When Hf6Se5S in #189 is calculated with LDA (remark: doubtful: it includes the strain energy of another functional's geometry), the energy of mixing from HfSe and HfS in the P63/mmc structure is 9.317 meV/atom.